Calculated properties

When monoclinic Ca2(O2)Br3 (C2/m) is calculated with r²SCAN+rVV10, the root-mean-square displacement of bromine atoms along a at 298 K is 0.131 Å, the r.m.s. amplitude of vibration of bromine parallel to the b axis at 298 K is 0.130 Å and the rms vibrational amplitude of bromine in the c direction at 298 K is 0.139 Å.
We ran DFT (r2SCAN) on hexagonal U2OsAl3 (P63/mmc) and found that its rms vibrational amplitude of uranium in the c direction at 298 K is 0.065 Å, its rms thermal displacement of U atoms normal to the c axis at 298 K is 0.076 Å, its rms vibrational amplitude of osmium in the c direction at 298 K is 0.055 Å, its rms thermal displacement of Os atoms normal to the c axis at 298 K is 0.074 Å, its rms vibrational amplitude of aluminum in the c direction at 298 K is 0.073 Å and its rms thermal displacement of Al atoms normal to the c axis at 298 K is 0.075 Å.
When monoclinic K3NdAs2S8 (C2/c) is calculated with r²SCAN+rVV10, the root-mean-square displacement of arsenic atoms along a at 298 K is 0.125 Å, the r.m.s. amplitude of vibration of arsenic parallel to the b axis at 298 K is 0.127 Å, the rms vibrational amplitude of arsenic in the c direction at 298 K is 0.134 Å, the root-mean-square displacement of sulfur atoms along a at 298 K is 0.145 Å, the r.m.s. amplitude of vibration of sulfur parallel to the b axis at 298 K is 0.156 Å and the rms vibrational amplitude of sulfur in the c direction at 298 K is 0.146 Å.
When tetragonal Ag2CdGeTe4 (I-4) is calculated with r²SCAN+rVV10, the rms vibrational amplitude of silver in the c direction at 298 K is 0.184 Å, the rms thermal displacement of Ag atoms normal to the c axis at 298 K is 0.194 Å, the rms vibrational amplitude of cadmium in the c direction at 298 K is 0.159 Å, the rms thermal displacement of Cd atoms normal to the c axis at 298 K is 0.170 Å, the rms vibrational amplitude of germanium in the c direction at 298 K is 0.118 Å and the rms thermal displacement of Ge atoms normal to the c axis at 298 K is 0.122 Å.
When orthorhombic CsAgBr2 (Cmcm) is calculated with r²SCAN+rVV10, the root-mean-square displacement of cesium atoms along a at 298 K is 0.160 Å, the r.m.s. amplitude of vibration of cesium parallel to the b axis at 298 K is 0.179 Å, the rms vibrational amplitude of cesium in the c direction at 298 K is 0.182 Å, the root-mean-square displacement of silver atoms along a at 298 K is 0.202 Å, the r.m.s. amplitude of vibration of silver parallel to the b axis at 298 K is 0.165 Å and the rms vibrational amplitude of silver in the c direction at 298 K is 0.201 Å.
When Ca2TeF2 (I4/mmm) is calculated with DFT (r2SCAN), the rms vibrational amplitude of calcium in the c direction at 298 K is 0.098 Å, the rms thermal displacement of Ca atoms normal to the c axis at 298 K is 0.095 Å, the rms vibrational amplitude of tellurium in the c direction at 298 K is 0.103 Å, the rms thermal displacement of Te atoms normal to the c axis at 298 K is 0.104 Å, the rms vibrational amplitude of fluorine in the c direction at 298 K is 0.104 Å and the rms thermal displacement of F atoms normal to the c axis at 298 K is 0.097 Å.
We ran DFT (r2SCAN) on monoclinic InIrSe3 (C2/m) and found that its root-mean-square displacement of indium atoms along a at 298 K is 0.097 Å, its r.m.s. amplitude of vibration of indium parallel to the b axis at 298 K is 0.096 Å, its rms vibrational amplitude of indium in the c direction at 298 K is 0.112 Å, its root-mean-square displacement of iridium atoms along a at 298 K is 0.066 Å, its r.m.s. amplitude of vibration of iridium parallel to the b axis at 298 K is 0.070 Å and its rms vibrational amplitude of iridium in the c direction at 298 K is 0.081 Å.
We ran DFT (r2SCAN) on monoclinic CuScF5 (C2/c) and found that its root-mean-square displacement of fluorine atoms along a at 298 K is 0.125 Å, its r.m.s. amplitude of vibration of fluorine parallel to the b axis at 298 K is 0.123 Å and its rms vibrational amplitude of fluorine in the c direction at 298 K is 0.119 Å.
When TiAl3-type VPt3 is calculated with DFT (r2SCAN), the rms vibrational amplitude of vanadium in the c direction at 298 K is 0.068 Å, the rms thermal displacement of V atoms normal to the c axis at 298 K is 0.067 Å, the rms vibrational amplitude of platinum in the c direction at 298 K is 0.063 Å and the rms thermal displacement of Pt atoms normal to the c axis at 298 K is 0.061 Å.
When orthorhombic Ge2ON2 (Cmc21) is calculated with DFT (r2SCAN), the root-mean-square displacement of nitrogen atoms along a at 298 K is 0.094 Å, the r.m.s. amplitude of vibration of nitrogen parallel to the b axis at 298 K is 0.071 Å and the rms vibrational amplitude of nitrogen in the c direction at 298 K is 0.066 Å.
We ran r²SCAN+U on monoclinic Sr2InMoO6 (P21/c) and found that its root-mean-square displacement of strontium atoms along a at 298 K is 0.084 Å, its r.m.s. amplitude of vibration of strontium parallel to the b axis at 298 K is 0.090 Å, its rms vibrational amplitude of strontium in the c direction at 298 K is 0.086 Å, its root-mean-square displacement of indium atoms along a at 298 K is 0.060 Å, its r.m.s. amplitude of vibration of indium parallel to the b axis at 298 K is 0.062 Å and its rms vibrational amplitude of indium in the c direction at 298 K is 0.062 Å.
We ran DFT (r2SCAN) on WMo3 (R-3m) and found that its rms vibrational amplitude of tungsten in the c direction at 298 K is 0.048 Å, its rms thermal displacement of W atoms normal to the c axis at 298 K is 0.049 Å, its rms vibrational amplitude of molybdenum in the c direction at 298 K is 0.051 Å and its rms thermal displacement of Mo atoms normal to the c axis at 298 K is 0.051 Å.
We ran r²SCAN+rVV10 on Ba5SrS6 (C2/m) and found that its root-mean-square displacement of sulfur atoms along a at 298 K is 0.104 Å, its r.m.s. amplitude of vibration of sulfur parallel to the b axis at 298 K is 0.104 Å and its rms vibrational amplitude of sulfur in the c direction at 298 K is 0.105 Å.
We ran DFT (r2SCAN) on hexagonal SrCdAsH (P63mc) and found that its rms vibrational amplitude of hydrogen in the c direction at 298 K is 0.143 Å and its rms thermal displacement of H atoms normal to the c axis at 298 K is 0.179 Å.
We ran DFT (r2SCAN) on LBO (LBO) and found that its root-mean-square displacement of oxygen atoms along a at 298 K is 0.090 Å, its r.m.s. amplitude of vibration of oxygen parallel to the b axis at 298 K is 0.078 Å and its rms vibrational amplitude of oxygen in the c direction at 298 K is 0.091 Å.
When monoclinic CuFeAsO6 (C2/c) is calculated with r²SCAN+U, the root-mean-square displacement of arsenic atoms along a at 298 K is 0.060 Å, the r.m.s. amplitude of vibration of arsenic parallel to the b axis at 298 K is 0.056 Å, the rms vibrational amplitude of arsenic in the c direction at 298 K is 0.067 Å, the root-mean-square displacement of oxygen atoms along a at 298 K is 0.075 Å, the r.m.s. amplitude of vibration of oxygen parallel to the b axis at 298 K is 0.070 Å and the rms vibrational amplitude of oxygen in the c direction at 298 K is 0.076 Å.
When BaAl4Sb2O12 (I4/m) is calculated with DFT (r2SCAN), the rms vibrational amplitude of barium in the c direction at 298 K is 0.098 Å, the rms thermal displacement of Ba atoms normal to the c axis at 298 K is 0.088 Å, the rms vibrational amplitude of aluminum in the c direction at 298 K is 0.054 Å, the rms thermal displacement of Al atoms normal to the c axis at 298 K is 0.062 Å, the rms vibrational amplitude of antimony in the c direction at 298 K is 0.045 Å and the rms thermal displacement of Sb atoms normal to the c axis at 298 K is 0.054 Å.
We ran DFT (r2SCAN) on chrysoberyl (beryllium aluminium oxide) and found that its root-mean-square displacement of oxygen atoms along a at 298 K is 0.057 Å, its r.m.s. amplitude of vibration of oxygen parallel to the b axis at 298 K is 0.057 Å and its rms vibrational amplitude of oxygen in the c direction at 298 K is 0.056 Å.
When monoclinic Ca3Mn2Si4O14 (C2/c) is calculated with r²SCAN+U, the root-mean-square displacement of silicon atoms along a at 298 K is 0.070 Å, the r.m.s. amplitude of vibration of silicon parallel to the b axis at 298 K is 0.073 Å, the rms vibrational amplitude of silicon in the c direction at 298 K is 0.069 Å, the root-mean-square displacement of oxygen atoms along a at 298 K is 0.091 Å, the r.m.s. amplitude of vibration of oxygen parallel to the b axis at 298 K is 0.093 Å and the rms vibrational amplitude of oxygen in the c direction at 298 K is 0.084 Å.
When double perovskite Mn2FeSbO6 is calculated with r²SCAN+U, the root-mean-square displacement of antimony atoms along a at 298 K is 0.055 Å, the r.m.s. amplitude of vibration of antimony parallel to the b axis at 298 K is 0.054 Å, the rms vibrational amplitude of antimony in the c direction at 298 K is 0.056 Å, the root-mean-square displacement of oxygen atoms along a at 298 K is 0.081 Å, the r.m.s. amplitude of vibration of oxygen parallel to the b axis at 298 K is 0.083 Å and the rms vibrational amplitude of oxygen in the c direction at 298 K is 0.086 Å.
When monoclinic Li2Cu2TeO6 (C2/m) is calculated with DFT (r2SCAN), the root-mean-square displacement of tellurium atoms along a at 298 K is 0.062 Å, the r.m.s. amplitude of vibration of tellurium parallel to the b axis at 298 K is 0.053 Å, the rms vibrational amplitude of tellurium in the c direction at 298 K is 0.071 Å, the root-mean-square displacement of oxygen atoms along a at 298 K is 0.088 Å, the r.m.s. amplitude of vibration of oxygen parallel to the b axis at 298 K is 0.074 Å and the rms vibrational amplitude of oxygen in the c direction at 298 K is 0.092 Å.
When tetragonal In2BiAs (I-42d) is calculated with r²SCAN+rVV10, the rms vibrational amplitude of indium in the c direction at 298 K is 0.135 Å, the rms thermal displacement of In atoms normal to the c axis at 298 K is 0.135 Å, the rms vibrational amplitude of bismuth in the c direction at 298 K is 0.133 Å, the rms thermal displacement of Bi atoms normal to the c axis at 298 K is 0.124 Å, the rms vibrational amplitude of arsenic in the c direction at 298 K is 0.115 Å and the rms thermal displacement of As atoms normal to the c axis at 298 K is 0.119 Å.
When tetragonal cobalt digermanide (I4/mcm) is calculated with DFT (r2SCAN), the rms vibrational amplitude of cobalt in the c direction at 298 K is 0.068 Å, the rms thermal displacement of Co atoms normal to the c axis at 298 K is 0.094 Å, the rms vibrational amplitude of germanium in the c direction at 298 K is 0.087 Å and the rms thermal displacement of Ge atoms normal to the c axis at 298 K is 0.072 Å.
When Mg4ZrN4 (P-1) is calculated with DFT (r2SCAN), the root-mean-square displacement of magnesium atoms along a at 298 K is 0.081 Å, the r.m.s. amplitude of vibration of magnesium parallel to the b axis at 298 K is 0.082 Å, the rms vibrational amplitude of magnesium in the c direction at 298 K is 0.075 Å, the root-mean-square displacement of zirconium atoms along a at 298 K is 0.060 Å, the r.m.s. amplitude of vibration of zirconium parallel to the b axis at 298 K is 0.060 Å and the rms vibrational amplitude of zirconium in the c direction at 298 K is 0.060 Å.